DFT results

HF adsorbed on α-quartz SiO2(10-10) with 7.6 vicinal silanols per nm² (coverage 0.76 per nm², intact) was studied in r2SCAN+rVV10, where its deformation energy of the surface equals 0.19 eV, its deformation energy of the adsorbate equals 0.08 eV, its interaction energy of the deformed adsorbate and surface equals -0.93 eV, its nonlocal dispersion term of the adsorption energy equals -0.07 eV, its zero-point energy change on adsorption equals 0.08 eV and its highest harmonic wavenumber of the adsorbate equals 3003 cm-1.